optB88-vdW//rev-vdW-DF2 predicts that AlH(CH3)2* → Al(CH3)2* + H* on the Al-terminated NiAl(100) surface (remark: this method puts whole depositions too far uphill) has a reaction energy (each species adsorbed separately) of -0.13 eV.

rev-vdW-DF2//r²SCAN+rVV10 predicts that the reaction Si(SiH3)4(g) + H* → Si(SiH3)3* + SiH4(g) (exchange with a surface group; the two bonds swap partners) at a surface Ge atom next to Ge on H-passivated Si(001)-(2×1) (surface supercell of 2.36 nm²) (remark: not checked against measurements) has a reaction energy (from the separated reactants to the separated products) of -0.71 eV.

RPBE//rev-vdW-DF2 gives the NiN(a) → Ni(a) + N(a) dissociation step on the Al-terminated Ni2Al3(10-11) facet (remark: this method puts whole depositions too far uphill) a reaction energy (each species adsorbed separately) of -1.67 eV.

r²SCAN on r²SCAN+rVV10 geometries predicts that the reaction Ti-O + CH3OH → Ti-OCH3 + H-O of one molecule with one Ti-O bond in glassy TiO2 (single site chosen for a low-energy product: bond length 1.93 Å, Ti under attack with 5 O neighbors, departing O with 2 Ti neighbors and a bond angle of 155°) (remark: the same calculation in r2SCAN+rVV10 missed its lab check on reaction energies; a learned potential made the glass; other bonds change too; the search is unsure in glasses with a metal; the attacked bond doesn't fully break; includes a lasting rearrangement of the glass) has a reaction energy (from the free gas and the empty glass, negative if favourable) of 0.30 eV.